Calculated properties

hexagonal BaZnOTe (P6₃mc) by PBEsol => bulk elastic modulus 48 GPa
rhombohedral Hg₄SeTe₃ (R3m) by PBEsol => bulk elastic modulus 44 GPa
trigonal Mg₂SrO₃ (magnesium strontium oxide) (P3̄m1) by LDA => bulk elastic modulus 137 GPa
tetragonal In₂PAs (I4̄2d) by LDA => bulk elastic modulus 65 GPa
fluorite-type PtSn2 (Fm-3m) by PET-OMAD-S (machine-learned potential) => bulk elastic modulus 93 GPa
Ba2Fe2Rh2BiAs3 (C2) by PBEsol => bulk elastic modulus 75 GPa
tetragonal Ti₂Nb₂N₃ (titanium niobium nitride) (I4/mmm) by PBEsol => bulk elastic modulus 276 GPa
orthorhombic In₂Al₂GaSb₄As (Imm2) by PBEsol => bulk elastic modulus 51 GPa
orthorhombic TaNb₂W₂Ti intermetallic (Cmmm) by PBEsol => bulk elastic modulus 205 GPa
trigonal TaRe₂MoP₄ (tantalum rhenium molybdenum phosphide) (P3m1) by PET-OMAD-S (machine-learned potential) => bulk elastic modulus 234 GPa
tetragonal Ga₃PAs₂ (I4/mmm) by PBEsol => bulk elastic modulus 87 GPa
cubic Nb₆BiSb (niobium bismuth antimonide) (Pm3̄) by PBEsol => bulk elastic modulus 182 GPa
tetragonal Be₄CdTe₅ (beryllium cadmium telluride) (I4̄m2) by PET-OMat-S (machine-learned potential) => bulk elastic modulus 50 GPa
tetragonal RuNi₈ intermetallic (I4/mmm) by MACE-MPA-0 (machine-learned potential) => bulk elastic modulus 215 GPa
cubic Sr₃InO (strontium indium oxide) (Pm3̄m) by LDA => bulk elastic modulus 49 GPa
orthorhombic ZnCd₄SeTe₄ (Imm2) by PBEsol => bulk elastic modulus 45 GPa